Calculated properties

Q: What does r2SCAN+rVV10 with HSE06 band edges give for cubic SrF<sub>2</sub>(111) on a cubic ZrO<sub>2</sub>(110) substrate, lattice match 2?
A: The hole barrier from SrF<sub>2</sub> into ZrO<sub>2</sub> is -3.10 eV and the electron barrier from ZrO<sub>2</sub> into SrF<sub>2</sub> is 0.977 eV.

Task: estimate the r²SCAN result for ScZrTaOs<sub>3</sub> (P4mm, #99).
Answer: atomic volume 16.7 A^3/atom

Task: estimate the r2SCAN+rVV10 result for TiO<sub>2</sub>(112) [I4<sub>1</sub>/amd]/cubic AlP(100).
Answer: shortest nearest-neighbour distance across the interface 1.80 Å and potential step due to the interface dipole -1.06 eV

Q: What does r2SCAN+rVV10 with HSE06 band edges give for the Ta(110)/polar orthorhombic hafnia-type HfO<sub>2</sub>(100) interface?
A: The n-type barrier height is 1.75 eV.

Q: What does GGA-PBEsol give for Ti<sub>9</sub>C<sub>4</sub> (P31m, #157) (compare: mixture)?
A: The PBEsol equilibrium volume is 13.17 A^3/atom, the E<sub>form</sub> at the PBEsol level is -0.595 eV/atom and the maximum local magnetic moment (PBEsol) is 0.00 Bohr magnetons.

Task: estimate the r²SCAN result for Hf<sub>2</sub>AlN MAX phase (P6<sub>3</sub>/mmc, #194).
Answer: shear modulus 120 GPa and Young's modulus E 290 GPa

Q: What does GGA-PBEsol give for Ho<sub>3</sub>Pt<sub>2</sub>Al<sub>4</sub> (P-6, #174)?
A: The density ρ is 9.43 g/cm^3, the energy above the convex hull of competing phases is 18 meV per atom and the density of states at the Fermi energy is 0.54 per eV per atom.

Q: What does r²SCAN give for BiInHf<sub>2</sub>O<sub>8</sub> (P2, #3)?
A: The E<sub>f</sub> is -2.52 eV/atom.

Task: estimate the r2SCAN+rVV10 with HSE06 band edges result for a film of tetragonal Ni<sub>2</sub>B(101) on trigonal CaZn<sub>2</sub>As<sub>2</sub>(10-11) (remark: this method failed a lab check: a barrier's change between two metals on one substrate).
Answer: n-type barrier height 1.12 eV and p-type barrier height 0.0975 eV

Q: What does r2SCAN+rVV10 give for hexagonal MgB<sub>2</sub>(10-11)/cubic CaO(100)?
A: The shortest nearest-neighbour distance across the interface is 1.50 Å and the potential step due to the interface dipole is 1.75 eV.

Q: What does r2SCAN+rVV10 with HSE06 band edges give for cubic KCl(100) on a cubic NbRuSb(100) substrate?
A: The hole barrier from KCl into NbRuSb is -4.60 eV and the electron barrier from NbRuSb into KCl is 1.00 eV.

Q: What does r2SCAN with hybrid band edges give for 4H-SiC covered by amorphous Zr<sub>0.6</sub>Ca<sub>0.4</sub>O<sub>0.97</sub>N<sub>0.42</sub> (remark: a learned potential made the glass)?
A: The hole barrier from 4H-SiC into Zr<sub>0.6</sub>Ca<sub>0.4</sub>O<sub>0.97</sub>N<sub>0.42</sub> is 0.898 eV.

Task: estimate the r2SCAN+rVV10 result for trigonal MgBr<sub>2</sub>(0001)/zircon-type HfSiO<sub>4</sub>(100).
Answer: ideal work of separation 0.246 J/m2, shortest nearest-neighbour distance across the interface 3.18 Å and potential step due to the interface dipole -0.130 eV

Task: estimate the r2SCAN+rVV10 with HSE06 band edges result for a film of orthorhombic Zr<sub>3</sub>AlN(021) on tetragonal GeO<sub>2</sub>(110) (remark: this method failed a lab check: a barrier's change between two metals on one substrate).
Answer: n-type barrier height -0.0868 eV and p-type barrier height 3.84 eV

Q: What does r²SCAN give for Ho<sub>3</sub>Pt<sub>2</sub>Al<sub>7</sub> (R-3m, #166)?
A: The density ρ is 8.01 g/cm^3 and the density of states at the Fermi energy is 0.41 per eV per atom.

Task: estimate the r2SCAN+rVV10 with HSE06 band edges result for Fm-3m Cs2PbCl6(110) on Fm-3m Cs2SnCl6(110), fit 2.
Answer: hole barrier from Cs<sub>2</sub>PbCl<sub>6</sub> into Cs<sub>2</sub>SnCl<sub>6</sub> -0.0726 eV and electron barrier from Cs<sub>2</sub>SnCl<sub>6</sub> into Cs<sub>2</sub>PbCl<sub>6</sub> -1.57 eV

Task: estimate the r2SCAN+rVV10 with HSE06 band edges result for a film of CrB-type NiB(010) on tetragonal GeO<sub>2</sub>(100), lattice match 2 (remark: this method failed a lab check: a barrier's change between two metals on one substrate).
Answer: n-type barrier height -0.202 eV and p-type barrier height 3.95 eV

Q: What does r2SCAN+rVV10 with HSE06 band edges give for a film of body-centered tetragonal In(101) on tetragonal Sr<sub>3</sub>Ti<sub>2</sub>O<sub>7</sub>(001) (remark: this method failed a lab check: a barrier's change between two metals on one substrate)?
A: The n-type barrier height is 0.425 eV and the p-type barrier height is 3.03 eV.

Q: What does r2SCAN+rVV10 with HSE06 band edges give for cubic MgAl<sub>2</sub>O<sub>4</sub>(110) on a cubic AlAs(110) substrate?
A: The hole barrier from MgAl<sub>2</sub>O<sub>4</sub> into AlAs is -3.80 eV and the electron barrier from AlAs into MgAl<sub>2</sub>O<sub>4</sub> is 1.49 eV.

Q: What does r2SCAN+rVV10 with HSE06 band edges give for tetragonal MgF<sub>2</sub>(101) on a tetragonal Bi<sub>2</sub>O<sub>2</sub>Se(112) substrate, lattice match 2?
A: The hole barrier from MgF<sub>2</sub> into Bi<sub>2</sub>O<sub>2</sub>Se is -5.22 eV and the electron barrier from Bi<sub>2</sub>O<sub>2</sub>Se into MgF<sub>2</sub> is 3.46 eV.

Q: What does r2SCAN+rVV10 give for cubic AgCl(100)/tetragonal BaSrTi<sub>2</sub>O<sub>6</sub>(110) [perovskite (100)]?
A: The ideal work of separation is 1.12 J/m2, the shortest nearest-neighbour distance across the interface is 2.55 Å and the potential step due to the interface dipole is 0.268 eV.

Q: What does r2SCAN+rVV10 give for cubic ZnSe(110)/tetragonal Cu<sub>2</sub>ZnGeSe<sub>4</sub>(101), lattice match 3?
A: The ideal work of separation is 0.477 J/m2, the shortest nearest-neighbour distance across the interface is 2.41 Å and the potential step due to the interface dipole is -0.501 eV.

Q: What does r2SCAN+rVV10 give for fcc Pd(100)/TaN(10-10) [P-6m2]?
A: The ideal work of separation is 2.61 J/m2, the shortest nearest-neighbour distance across the interface is 2.04 Å and the work function of Pd minus that of TaN is -0.249 eV.

Task: estimate the r2SCAN+rVV10 result for tetragonal CrO<sub>2</sub>(100)/β-Mo<sub>2</sub>N(101), lattice match 3.
Answer: shortest nearest-neighbour distance across the interface 2.00 Å

Q: What does r2SCAN with HSE06 band edges give for TaSi<sub>2</sub> on Si(111)?
A: The n-type barrier height is 0.487 eV and the p-type barrier height is 0.632 eV.
In experiments on TaSi2 on Si, the Schottky barrier for electrons is 0.59 eV (n-type) and the Schottky barrier for holes is 0.52 eV (p-type).

Task: estimate the HSE result for cadmium diarsenide (CdAs<sub>2</sub>) (I4<sub>1</sub>22, #98).
Answer: calculated electronic band gap 0.93 eV
In the lab, CdAs2 (I4122) shows a band gap of 1.0 eV (tetragonal).

Q: What does r2SCAN+rVV10 give for P42/n Ag4SiO4(101) on P21/c Ba2Bi2O5(10-1)?
A: The ideal work of separation is 1.22 J/m2, the shortest nearest-neighbour distance across the interface is 2.10 Å and the potential step due to the interface dipole is 1.56 eV.

Q: What does r²SCAN give for Ti<sub>3</sub>GaC (Cmcm, #63)?
A: The bulk modulus B is 157 GPa.

Q: What does r2SCAN+rVV10 with HSE06 band edges give for antifluorite Na<sub>2</sub>O(111) on a hexagonal Na<sub>3</sub>P(10-10) substrate?
A: The hole barrier from Na<sub>2</sub>O into Na<sub>3</sub>P is -0.895 eV and the electron barrier from Na<sub>3</sub>P into Na<sub>2</sub>O is 1.54 eV.

Q: What does r²SCAN give for Sc2AlO (P63/mmc)?
A: The E<sub>f</sub> is -1.77 eV/atom.

Q: What does r²SCAN give for Zr<sub>2</sub>Al<sub>4</sub>C<sub>5</sub> (R-3m, #166)?
A: The density ρ is 4.40 g/cm^3, the energy above the convex hull of competing phases is 29 meV per atom, the cohesive energy (E<sub>coh</sub>) is 6.31 eV/atom and the density of states at the Fermi energy is 0.17 per eV per atom.

Q: What does r2SCAN+rVV10 give for γ′-Cu<sub>3</sub>Al(100)/tetragonal AlGaAs<sub>2</sub>(100) [zincblende (110)]?
A: The shortest nearest-neighbour distance across the interface is 2.38 Å and the potential step due to the interface dipole is 0.419 eV.